First-principles data

compound & space group & system & functional & remark & result \\
\hline
Ni$_{3}$Sc$_{3}$Zn & Cmcm & (001) face, no spin & r²SCAN & - & surface energy 1.68 J/m2 \\
OsTi$_{5}$ & Cmmm & (131) face & r²SCAN & - & work function 4.30 eV \\
Cu$_{4}$Hf$_{3}$Si$_{2}$ & P$\bar{6}$2m & - & r²SCAN & - & volume 14.9 Å³/atom \\
Au$_{2}$YZn$_{3}$ & P6/mmm & - & Eliashberg theory (on r2SCAN's linear response, with PBEsol's spin-orbit correction) & - & Sommerfeld coefficient γ in r2SCAN, with any correction for spin-orbit coupling 11.46 mJ/(mol K²); superconducting temperature by anisotropic Eliashberg theory in r2SCAN, with any correction for spin-orbit coupling 4.4 K; electron-phonon coupling λ 0.86; superconducting temperature by isotropic Eliashberg theory 3.8 K; spread of the superconducting gap over the Fermi surface in r2SCAN, with any correction for spin-orbit coupling 82 %; London penetration depth without defects in r2SCAN, with any correction for spin-orbit coupling 60 nm \\
ordered CdTe$_{0.5}$S$_{0.5}$ & R3m & - & HSE06 & - & computed least direct gap 0.88 eV \\
CaYAlO$_{4}$ (calcium yttrium aluminate) & I4mm & - & HSE06 & - & computed band gap 5.14 eV \\
CuInMnSe$_{3}$ & P$\bar{4}$ & - & an independent-particle absorption spectrum (r2SCAN+rVV10, shifted to HSE06's gap) & - & limiting solar efficiency of a film 30 nm thick 10.55 %; computed height of the onset of absorption above the band gap 0.07 eV; birefringence at 589 nm 0.136; refractive index at 589 nm 3.04 \\
Ni2HfSb & P63/mmc & (10-10) surface, no spin & r²SCAN & - & surface energy 1.75 J/m2 \\
As$_{2}$CaMgSr & Cmc2$_{1}$ & - & Boltzmann equation in r2SCAN+rVV10 & - & share of the lattice thermal conductivity that is tunnelling between modes at 300 K by the Boltzmann equation in r2SCAN 4.76 %; ratio of the best direction's lattice thermal conductivity to the worst's at 300 K by the Boltzmann equation in r2SCAN 1.60; lattice thermal conductivity in its worst direction at 300 K by the Boltzmann equation in r2SCAN 2.26 W/(m K); mean width of the phonons, as a share of their frequency, at 300 K by the Boltzmann equation in r2SCAN 1.44 %; mean lattice thermal conductivity in r2SCAN with dispersion forces at 300 K 2.83 W/(m K) \\
Cu$_{4}$KSe$_{3}$ & P4/mmm & - & PBEsol & - & bulk modulus 47 GPa \\
AlInMgS$_{4}$ & P4$_{1}$22 & temperature: 300 & HSE06 & - & lattice thermal conductivity along c at 300 K by the Boltzmann equation in HSE06 5.50 W/(m K) \\
NiO$_{4}$Te & P2/c & temperature: 300 & Boltzmann equation in r2SCAN & without scattering by spins & mean lattice thermal conductivity at 300 K by the Boltzmann equation in r2SCAN 14.26 W/(m K); lattice thermal conductivity in its worst direction at 300 K by the Boltzmann equation in r2SCAN 12.07 W/(m K); ratio of the best direction's lattice thermal conductivity to the worst's at 300 K by the Boltzmann equation in r2SCAN 1.49 \\